Calculated properties

non-crystalline InGaZnO4, O atom (bonded to 1 In, 1 Ga and 1 Zn; 2.44 Å from the defect) at an O vacancy (charge 0; the missing O was bonded to 2 Ga and 1 Zn; nearest metals Ga at 1.4 Å, Ga at 1.5 Å, Zn at 2.8 Å, In at 2.9 Å and In at 3.4 Å) by DFT-r2SCAN (remark: not checked against measurements; a learned potential made the glass; includes a lasting rearrangement of the glass; with the core hole its sign may differ) => initial-state O 1s binding-energy shift (relative to its element's mean in the defect-free film) -0.28 eV, initial-state O 1s binding-energy shift (relative to the same atom without the defect) -0.39 eV
α-quartz SiO2, vacancy on the Si sublattice, net spin 0 μB at charge 0 and 1 μB at charge -1, in a metastable form at charge 0 by DD-r2SCAN (remark: may be a broken-symmetry spin state; one charge is never the lowest (negative U)) => transition level above valence band (0/-1) 5.09 eV, transition level below conduction band (0/-1) 5.49 eV
hydroxylated monoclinic HfO2(-111), with 2.3 terminal OH and 2.3 bridging OH per nm², surface O atom (bonded to 2 H and Hf; donating an H bond to O; 0.4 Å above the adsorbate-free surface's top heavy atom) beside reacted tBuCOOH (split into C5H9O2 (on Hf) and H (on O)), coverage 0.76 per nm² by r2SCAN on r2SCAN+rVV10 geometries (remark: other products may be lower) => Bader charge of O (ground state) -1.35 e, Bader charge of O (with the core hole, counting its charge) -0.91 e
interstitial carbon at an asymmetric 22° grain boundary in hexagonal close-packed ruthenium, boundary planes (10 -9 -1 7)/(5 -11 6 7), site ranked 9 of 101 from the most stable by a learned potential, 0.84 solute atoms per nm² by DFT-r2SCAN (remark: it moved off that site as it relaxed) => shortest C-Ru distance 1.98 Å, Bader charge of the C solute -0.79 e, Voronoi volume of the C solute 9.8 Å³
hydrogen interstitial in a-In2O3, 180-atom sample no. 6, Fermi level at the conduction band minimum, against ½H2 by HISS (remark: a learned potential made the glass; the activation energy is too high, to judge by measurements; the highest saddle's energy is only estimated) => lowest formation energy plus long-range migration barrier (charge +1) 0.16 eV
Re(0001) with a terrace F coverage of 3.8 nm⁻², etch step *ReF5 + *F → ReF6(g) (the Re is an adatom, and takes F from the terrace), 1.05 nm² cell by r2SCAN+rVV10 (remark: not checked against measurements; the open-shell product is less sure; the product is barely a minimum) => desorption energy of the gaseous product 2.32 eV
Al2Ti (space group Cmmm), Ti on Al's site paired with one Al vacancy, with the a axis shorter than b by PBEsol + transition-state theory with r2SCAN vibrations (remark: the same calculation in r2SCAN missed its lab check on diffusion in compounds) => log10 of the defect's own diffusion coefficient in cm²/s at 300 °C (along c) -13.7
[ScCl(H2O)7]2+ (solvent: water), square antiprismatic, singlet by ωB97M-V/SMD//B3LYP-D4 with no outer waters => HOMO energy -10.399 eV, LUMO energy (may be a diffuse state) 0.314 eV, continuum solvation energy -930.1 kJ/mol, dipole moment (about the center of mass) 12.52 D
gas-phase dissociative electron attachment e⁻ + YCl2(OiPr) → YCl2⁻ + OiPr by r2SCAN-D4//ωB97X-D3(BJ) (remark: not checked against measurements) => thermochemical threshold energy at 0 K 3.75 eV
HfCp2Cl2 adsorbed on Si0.5Ge0.5(100)-(2×1), with one H on each dimer atom, coverage 0.82 per nm², intact by RPBE-D3//r2SCAN+rVV10 (remark: not checked against measurements; one random arrangement of the alloy) => adsorption energy (negative if bound) -0.58 eV
hexagonal Al3Zr4 (space group P6/mmm, hexagonal), interstitial Zr by DFT-r2SCAN (remark: this method missed its lab check on diffusion in compounds; its lowest form is Zr on Al's site plus Al interstitial; a lower path may exist) => saddle-point energy relative to the unreconstructed defect (along c) 0.62 eV
β-Si3N4 (space group P63/m, hexagonal), N-on-Si antisite defect, net spin 0 μB at charge +1 and 1 μB at charge 0 by DD-r2SCAN (remark: a lower electronic state was found; such values missed their lab check) => relaxation energy (charge +1, from the geometry of charge 0) 1.11 eV, Huang Rhys factor (charge +1, from the geometry of charge 0) 17, effective phonon energy (charge +1, along the +1/0 configuration coordinate) 60 meV, relaxation energy (charge 0, from the geometry of charge +1) 2.78 eV, Huang Rhys factor (charge 0, from the geometry of charge +1) 68, effective phonon energy (charge 0, along the +1/0 configuration coordinate) 39 meV
a-In–Ga–Zn–O with cation ratio In:Ga:Zn = 2:1:1, O atom (bonded to 2 In and 1 Zn at 1.89 to 2.14 Å), defect-free, quenched sample 1 by DFT-r2SCAN (remark: such values missed their lab check; a learned potential made the glass) => quadrupole coupling C_Q of ¹⁷O 4.45 MHz, field-gradient asymmetry η 0.68
AlN(0001) slab in which three of every four top aluminum atoms carry NH2 and the fourth carries NH3, reaction N-H* + SiMe3(NMe2) → N-SiMe3* + HNMe2 (SiMe3(NMe2) = (dimethylamino)trimethylsilane), 1.00 nm² cell by optB88-vdW//r2SCAN+rVV10 (remark: r2SCAN+rVV10 missed its lab check on barriers; a lower path may exist; the polar slab has an unscreened field) => activation barrier (from the adsorbed state) 2.63 eV, transition-state energy (relative to the separated reactants) 1.87 eV
gas-phase dissociation SnMeF → SnF + CH3 by PBE0-D3(BJ)//ωB97X-D3(BJ) (remark: not checked against measurements) => bond dissociation energy at 0 K 2.36 eV
aqueous cleavage of the B-O bond of B(OH)2-OPO(OH)2 (a cluster model of borophosphosilicate glass) by HF2⁻, 3 further explicit waters, etchant at 1 mol/L, associative path by PBE0-D3(BJ)/SMD//B3LYP-D4 (remark: this method missed its lab check) => Gibbs energy of the reactant complex relative to the separated reactants (25 °C) -37.5 kJ/mol, Gibbs energy of the first transition state relative to the separated reactants (B-F forms and H transfer, 25 °C) 1.1 kJ/mol, Gibbs energy of the intermediate relative to the separated reactants (adduct, 25 °C) -33.4 kJ/mol, Gibbs energy of the second transition state relative to the separated reactants (B-O breaks, 25 °C) -13.6 kJ/mol, Gibbs energy of the product complex relative to the separated reactants (25 °C) -44.9 kJ/mol